Calculated properties

r2SCAN+rVV10 predicts that V5Cr3 (R32) has an E_f of 0.15 eV atom⁻¹.